Computed values

According to r²SCAN+D3(BJ), AlSiP3(001) surface in Pnma, #62 (12.1 Å thick layer) has an E_vac − E_CBM of 4.65 eV.

At the r²SCAN+D4 level, the (010) surface of CdZn2Te3 in Imm2 (19.7 Å film) shows an E_vac − E_CBM of 3.63 eV.

According to rVV10, a 2D sheet of YGaI4 in C2/m, #12 (layer count 2) has an E_vac − E_CBM of 4.16 eV.

According to PBE0@PBE, the (001) surface plane of huanzalaite (MgWO4) (7.4 Å thick layer) has an E_vac − E_CBM of 3.17 eV.

At the r²SCAN+D4 level, Mg2Zn3S5(100) surface in Imm2, #44 (5.8 Å thick layer) shows an E_vac − E_CBM of 2.97 eV.

At the r²SCAN+rVV10 level, a 2D sheet of Mg2BrI3 in Pm, #6 (1 layer thick) shows an E_vac − E_CBM of 2.39 eV.

According to r²SCAN+D3(BJ)+SOC, a 2D sheet of ZrPt2S6 in C2/m, #12 (layer count 2) (remark: doubtful: the cells may differ in a second way, such as a distortion that only some of them made, so their differences needn't come from the stated change) has an E_vac − E_CBM of 4.91 eV.

According to vdW-DF-cx, InP(100) surface in P4_2/mnm, #136 (17.9 Å thick layer) has an E_vac − E_CBM of 4.38 eV. In experiments on InP (F-43m), the electron affinity is 4.3 eV ((100) face, cleaned and annealed surface, UV photoemission).

At the GGA-PBEsol level, FeAlO4(110) surface in I4_1md, #109 (8.7 Å thick layer) (remark: not the ground state) shows an E_vac − E_CBM of 7.31 eV.

According to HSE, the (100) surface of Sr3SeTe2 in Immm (9.1 Å film) has an E_vac − E_CBM of 2.15 eV.

According to r²SCAN+rVV10, Ba2CoB2O6(100) surface in C2/m, #12 (8.3 Å thick layer) (remark: not the ground state) has an E_vac − E_CBM of 1.53 eV.

At the r²SCAN+SOC level, CsCuS(100) surface in Cmcm, #63 (7.9 Å thick layer) shows an E_vac − E_CBM of 1.98 eV.

According to TPSS, alpha-CsReO4(001) surface (14.7 Å thick layer) has an E_vac − E_CBM of 3.07 eV.

At the HSE level, a slab model of the (100) surface of AgNiO2 (slab thickness of about 10 Å, indexed in the ordered cell, O atoms nearest the surface replaced with S) (remark: doubtful) shows an E_vac − E_CBM of 4.56 eV.

According to r²SCAN, β-Ag2CdI4(101) surface in I-42m, #121 (11.3 Å thick layer) has an E_vac − E_CBM of 3.66 eV.

According to HSE, Bi2O2Se(100) surface in C2/c, #15 (4.1 Å thick layer) has an E_vac − E_CBM of 2.47 eV.

According to GGA-PBEsol, Mg5CdS6(010) surface in C2/m, #12 (11.1 Å thick layer) has an E_vac − E_CBM of 3.49 eV.

At the HSE level, Ag2InBS4(100) surface in I-4, #82 (13.9 Å thick layer) shows an E_vac − E_CBM of 3.48 eV.

At the rVV10 level, a 2D sheet of MgTe in R-3m, #166 (1 layer thick) shows an E_vac − E_CBM of 3.27 eV.

At the GGA-PBEsol level, B5P2AsSb2(11-20) surface in R3m, #160 (6.9 Å thick layer) shows an E_vac − E_CBM of 4.82 eV.

According to HSEsol, SrNi2ZnF8(010) surface in Cmmm, #65 (10.5 Å thick layer) has an E_vac − E_CBM of 3.03 eV.

According to rev-vdW-DF2, a 2D sheet of Mo2Se3Te in P2/m, #10 (layer count 2) has an E_vac − E_CBM of 3.93 eV.

At the HSE level, a (11-20) film of LiBr (about 8 Å thick, with Cl for the outermost Br) shows an E_vac − E_CBM of 1.60 eV.

At the DFT-LDA level, Al2GeS(110) surface in I-42d, #122 (3.9 Å thick layer) shows an E_vac − E_CBM of 3.86 eV.